Simulation summary

[r2SCAN meta-GGA] Mo3Si (Pm-3n), interstitial Ar, most stable site, Ar next to 3 Mo and 2 Si, Ar taken from Ar gas (remark: not checked against measurements; the small cell strains the interstitial, raising its energy): solution energy without ZPE correction = 13.85 eV, ZPE-corrected solution energy = 13.91 eV
[r2SCAN ΔSCF on r2SCAN+rVV10 geometries] α-cristobalite SiO2(101) with 4.9 single silanols per nm², C atom (in C8H17FeN2; bonded to 2 N and C) of the adsorbed product of the step O-H* + Fe(iPr-amd)2 → O-Fe(iPr-amd)* + HiPr-amd (iPr-amd = N,N'-diisopropylacetamidinato), coverage 0.61 per nm² (remark: its lab check passed, but had no case like this; the product may have lower forms; less sure, as electrons probably drifted into a level that the hole pulls down): BE(C 1s) relative to E_vac of the surface prior to adsorption (single-line experimental calibration) = 291.79 eV
[HSE06 hybrid DFT] O_i near the SiO2/GaN interfaces (polar faces of GaN), 0.2 Å into the GaN from interface 1, the Ga face, (0001), of GaN against SiO2, bonded to 2 Ga + 1 N at charge +2, bonded to 3 Ga at charge -2 (remark: one site in one model; one charge is only metastable; this method missed its lab check): trap energy E_T − E_v in GaN band-edge reference, vertical transition +2 → +1 = 0.92 eV, reorganization energy in the final charge state, q = +2 → +1 = 1.32 eV, offset ΔQ of the potential energy minima in the configuration coordinate diagram, +2/+1 = 3.5 amu^½ Å
[rev-vdW-DF2] *Al(C2H5)F → *Al(C2H5) + *F on Ni2Al3(10-11) (Al-terminated) (remark: this method puts whole depositions too far uphill): ΔE of reaction with adsorbates at infinite separation = -0.28 eV
[r2SCAN meta-GGA] Ge at the Ru(0001)/TiN(111) coincidence interface with Ti-terminated TiN, solute at its lowest-energy site, one per 1.01 nm², with TiN strained 0.3% and 0.3% to fit a 16:13 surface-cell match at 13.9° rotation (remark: an idealized interface, with no sites tried inside the TiN): distance between the germanium solute and its closest ruthenium neighbor = 2.63 Å, distance between the germanium solute and its closest titanium neighbor = 2.74 Å, atoms-in-molecules (AIM) charge of the Ge solute atom = -0.30 e, Hirshfeld-partitioned magnetic moment of solute Ge = 0.00 μB, volume of the Voronoi polyhedron around the Ge solute = 14.7 Å^3
[HISS] near-interface H interstitial in the nitrided SiO2/4H-SiC(11-20) stack, depth of 1.4 Å in amorphous SiO2 from interface 1, 1 N neighbor(s) in charge state +1, 1 Si neighbor(s) in charge state -1 (remark: one site in one model; the H stays a proton, with its electrons on the stack's own atoms; its depth differs with its charge; the same calculation in HSE06 missed its lab check): effective correlation energy U_eff at charge state 0 = -1.72 eV
[DD-PBE0 on HSE06 geometries] silicon-I, Co interstitial adjacent to substitutional Zn, charge -1, spin 1, about C3v symmetry, nucleus: Co with 1 Zn at 2.40 Å and 9 Si at 2.48 to 2.78 Å, part of the defect and with the most spin (remark: transition-metal guests' couplings missed their lab check; the orbital term is left out, and may be large): one-third of the trace of the ⁵⁹Co hyperfine tensor = -116 MHz, b(⁵⁹Co) (defined by A_∥ = a + 2b) = 15.7 MHz
[PBEsol on HSE06 geometries] nitrided SiO2 on Si0.75Ge0.25(110) coherently strained to Si, N dangling bond (backed by two Si) (charge +1; 0.2 Å into the Si0.75Ge0.25 from the interface; nearest its centre are N at 0.0 Å, Si at 1.7 Å and Si at 1.7 Å) in a stack (remark: atoms' shifts narrowly missed their lab check; one small model of the interface; the defect has rebonded away from its first site): defect-induced initial-state N 1s core-level shift for one atom 0.0 Å from the defect center = 1.26 eV, defect-induced initial-state Si 2p binding-energy shift for one atom 1.7 Å from the defect center (lower-valued of 2 site types at that distance) = 0.75 eV, defect-induced ΔE_B(Si 2p) (initial state, one atom 1.7 Å from the defect center, higher of 2 distinct values there) = 1.32 eV, defect-induced initial-state Si 2p core-level shift for one atom 1.8 Å from the defect center = 1.06 eV, defect-induced initial-state N 1s core-level shift for one atom 2.7 Å from the defect center = 0.35 eV, defect-induced O 1s BE shift without final-state effects (mean of 2 atoms 2.8 Å from the defect center, lower signed value of the 2 site types there) = 0.46 eV
[harmonic transition-state theory on rev-vdW-DF2] reaction Ru(CH2CHCHCH2)(PhEt)* → Ru(CH2CHCHCH2)* + PhEt* on Ru(10-15) precovered with 11.8 H per nm², 1.69 nm² cell, PhEt: ethylbenzene (remark: this method missed its lab check on clean surfaces' barriers; an adsorbate's ring lies on the surface, and has nearly left its metal; may be too fast, as any rise to the separated fragments isn't counted): log10 k_fwd (s⁻¹) at 200 °C = 11.2, log10 k_fwd (s⁻¹) at 300 °C = 11.6, log10 k_fwd (s⁻¹) at 400 °C = 11.8
[r2SCAN meta-GGA] RhAl (Pm-3m), Zr migration by the vacancy mechanism, on Al's site, paired with a vacancy of Al (remark: not checked against measurements; activation energies built on it missed their lab check): migration energy for three-dimensional diffusion = 2.40 eV, peak energy of the highest impurity–vacancy exchange step, measured from the most strongly bound impurity–vacancy pair = 2.40 eV
[optB88-vdW//rev-vdW-DF2] the reaction Ir(CH2CHCH2)3* → Ir(CH2CHCH2)2(CH2CHCH)* + H* on Ir(111) precovered with 5.0 O per nm², 1.61 nm² cell (remark: the same calculation in rev-vdW-DF2 missed its lab check on clean surfaces' barriers; the barrier may be far too high, as the top wasn't joined to the reactant; the barrier may be too low, as DFT didn't follow the whole path; no saddle, as the path falls straight to the products): energy barrier of the proposed pathway from the adsorbed reactant = 0.40 eV
[r2SCAN+rVV10] hydroxylated α-Al2O3(0001), with 15.3 bridging OH per nm², reaction O-H* + O-Sn(OH)3* → (O)2Sn(OH)2* + H2O (condensation; following O-H* + SnCl4 → O-SnCl3* + HCl and then O-SnCl3* + H2O → O-SnCl2(OH)* + HCl and then O-SnCl2(OH)* + H2O → O-SnCl(OH)2* + HCl and then O-SnCl(OH)2* + H2O → O-Sn(OH)3* + HCl; the grafted Sn is bonded to one O and two OH of the surface), 1.37 nm² cell: TS bond length of the new H-O bond = 1.39 Å, TS bond length of the scissile O-H bond = 1.11 Å, TS bond length of the scissile Sn-O bond = 2.12 Å, transition-state ν_imag (lower bound) = 201 cm⁻¹
[r2SCAN meta-GGA] m-hafnia, H interstitial adjacent to Mg substituting for Hf, spin-polarized, total moment 1 μB at charge state 0 and 0 μB at charge state -1 (remark: one charge is never the lowest (negative U); this method missed its lab check): (0/-1) CTL above the VBM = 0.08 eV, (0/-1) CTL below the CBM = 4.51 eV
[r2SCAN meta-GGA] Ni2Si (dinickel silicide) (No. 62), Hf substituting for Si, chemical potentials bounded by the elemental phases or spontaneous vacancy formation, competing compounds not considered (remark: not checked against measurements): dissolution energy of Hf from bulk Hf (Ni-rich) = -0.55 eV, dissolution energy of Hf from bulk Hf (Si-rich) = 1.03 eV
[DD-PBE0 on HSE06 geometries] ordered Hf0.5Zr0.5O2 (No. 7), Sr substituting for Hf adjacent to La substituting for Zr, polar o-phase, (001) planes stacked Hf/Zr/Hf/Zr, q = 0, spin state S = 1/2, local symmetry ~C1 (remark: the defect's images may have set the spin's place): net spin magnetization summed over all Hf sites = -0.01 electrons, net spin magnetization summed over all La sites = 0.01 electrons, net spin magnetization summed over all O sites = 1.03 electrons, net spin magnetization summed over all Sr sites = 0.00 electrons, net spin magnetization summed over all Zr sites = -0.03 electrons
[PBE0-D3(BJ)/SMD//B3LYP-D4] the aqueous cleavage of the Si-O bond of Si(OH)2F-OSiH3 (a cluster model of SiO2) by HF2⁻, 6 further explicit waters, etchant at 1 mol/L, associative path (remark: this method missed its lab check): Gibbs free energy barrier at 25 °C (largest rise from the reactants or any preceding minimum) = 37.5 kJ mol⁻¹, lg(k/s⁻¹) per bond from Eyring theory at 25 °C and c(etchant) = 1 mol/L = 6.2